DFT results

Within rev-vdW-DF2//r2SCAN+rVV10, the reaction O-H* + Hf(NMe2)4 → O-Hf(NMe2)3* + HNMe2 (Hf(NMe2)4 = tetrakis(dimethylamido)hafnium) at a full inhibitor layer of 1,2,4-triazole (bound by triazole + OH* → C2H2N3* + H2O; 3.4 per nm²), less one molecule per cell, on amorphous SiO$_{2}$ with 4.1 OH/nm² (supercell area of 1.45 nm²) (remark: not checked against measurements; from a constrained structure, not a true saddle; one patch of a glass that a learned potential made; the slab has a lower form) is found to have a transition-state energy (relative to the separated reactants) of -1.25 eV.

The reaction N-H* + HfCpCl3 → N-Hf(C5H5)Cl2* + HCl (HfCpCl3 = trichloro(cyclopentadienyl)hafnium) at a full inhibitor layer of acetic acid (bound by AcOH + NH2* → C2H3O2* + NH3; 4.3 per nm²) on a-Si$_{3}$N$_{4}$ with an areal density of 4.3 per nm² for NH$_{2}$ and 4.3 per nm² for NH (supercell area of 1.16 nm²) was studied in rev-vdW-DF2//r2SCAN+rVV10 (remark: not checked against measurements; its edge-sharing tetrahedra may be unusually reactive; one patch of a glass that a learned potential made; the slab has a lower form), where its transition-state energy (relative to the separated reactants) equals 1.00 eV, its activation barrier (from the adsorbed state) equals 1.71 eV, its shift of the transition-state energy by the inhibitor (inhibited less uninhibited surface, each at its best site) equals 1.49 eV and its reaction energy (from the separated reactants to the separated products) equals 0.59 eV.

Within r2SCAN+rVV10, the reaction HfCl4 → HfCl3* + Cl* at a full inhibitor layer of 3-hexyne (bound by hexyne → C6H9* + ½ H2; 3.4 per nm²), less one molecule per cell, on bare W(110) slab (supercell area of 1.48 nm²) (remark: not checked against measurements; from a constrained structure, not a true saddle; the top may be a constrained point on the way into the layer) is found to have a transition-state energy (relative to the separated reactants) of -0.51 eV and a shift of the transition-state energy by the inhibitor (inhibited less uninhibited surface, each at its best site) of 2.51 eV.

Within optB88-vdW//r2SCAN+rVV10, the reaction Hf(NMe2)4 → C8H23HfN4* + H* (by C-H scission; Hf(NMe2)4 = tetrakis(dimethylamido)hafnium) at a full inhibitor layer of methanesulfonic acid (bound by MeSO3H → CH3SO3* + ½ H2; 5.7 per nm²), less one molecule per cell, on bare Ru(0001) slab (supercell area of 1.57 nm²) (remark: not checked against measurements; the inhibitors move aside, over an unknown barrier) is found to have a transition-state energy (relative to the separated reactants) of -0.75 eV, an activation barrier (from the adsorbed state) of 0.82 eV and a shift of the transition-state energy by the inhibitor (inhibited less uninhibited surface, each at its best site) of 1.98 eV.

Within HSE06-D3(BJ)//r2SCAN+rVV10, the reaction O-[C3H9Si]* + MoO2Cl2 → O-MoO2Cl* + [C3H9Si]Cl at a full inhibitor layer of (diethylamino)trimethylsilane (bound by SiMe3(NEt2) + H* → SiC3H9* + C4H11N; 2.7 per nm²), less one molecule per cell, on amorphous Al$_{2}$O$_{3}$ with 7.2 OH/nm² (supercell area of 1.11 nm²) (remark: not checked against measurements; one patch of a glass that a learned potential made; the slab has a lower form) is found to have a transition-state energy (relative to the separated reactants) of 0.07 eV, an activation barrier (from the adsorbed state) of 1.33 eV, a reaction energy (from the separated reactants to the adsorbed products) of -0.92 eV and a reaction energy (from the separated reactants to the separated products) of -0.33 eV.